Computed values

IrLaMg4 (Pmma) by DFT-r2SCAN → minimum anti-site pair energy 1.45 eV